First-principles data

crystal & system & method & remark & result \\
\hline
In-Ga-Zn oxide (amorphous, 2:3:1 metal atomic ratio) & O atom (bonded to 1 Ga and 2 Zn; 2.81 Å from the defect) at an O vacancy with one H 2.5 Å away (charge -1; as H on metal; the missing O was bonded to 2 Ga and 1 Zn; the metals nearest to the vacant site are Ga at 1.4 Å, Zn at 1.6 Å, Ga at 2.9 Å, Ga at 3.4 Å and Zn at 3.4 Å) & LAK on r2SCAN geometries & such values missed their lab check; a learned potential made the glass; metals trap two of the electrons, and in HSE06 such forms are almost never as stable as charge +1 & electric quadrupole coupling constant C_Q of the O-17 nucleus 5.03 MHz \\
amorphous InGaO_x (In/Ga = 1/2) & O atom (bonded to 2 In and 1 Ga; 2.94 Å from the defect) at interstitial H (charge -1; as a hydroxyl; nearest metals Ga at 2.4 Å, In at 2.7 Å, Ga at 2.8 Å, Ga at 3.1 Å and Ga at 3.2 Å) & DFT-r2SCAN & such values missed their lab check; a learned potential made the glass; metals trap two of the electrons, and in HSE06 such forms are almost never as stable as charge +1; includes a lasting rearrangement of the glass & electric quadrupole coupling constant C_Q of the O-17 nucleus 5.38 MHz; asymmetry parameter of the nuclear quadrupole interaction 0.43 \\
amorphous InGaO_x (In/Ga = 2/1) & O atom (bonded to 3 In and 1 Ga; to 2 In and 1 Ga without the defect; 2.82 Å from the defect) at an O vacancy holding one H (charge +1; as H on metal; the missing O was bonded to 2 In and 2 Ga; nearest metals In at 1.9 Å, Ga at 2.0 Å, In at 2.1 Å, Ga at 2.9 Å and Ga at 3.6 Å) & LAK on r2SCAN geometries & such values missed their lab check; a learned potential made the glass; includes a lasting rearrangement of the glass & electric quadrupole coupling constant C_Q of the O-17 nucleus -3.17 MHz \\
amorphous InGaO_x (In/Ga = 1/5) & O atom (bonded to 3 Ga; 2.48 Å from the defect) at an O vacancy holding one H (charge -1; as H on metal; the missing O was bonded to 1 In and 2 Ga; nearest metals Ga at 1.3 Å, Ga at 1.8 Å, In at 2.4 Å, Ga at 3.1 Å and Ga at 3.6 Å) & LAK on r2SCAN geometries & such values missed their lab check; a learned potential made the glass; the structure isn't a minimum in HSE06; it may ionize in a larger cell; metals trap two of the electrons, and in HSE06 such forms are almost never as stable as charge +1 & electric quadrupole coupling constant C_Q of the O-17 nucleus 5.11 MHz \\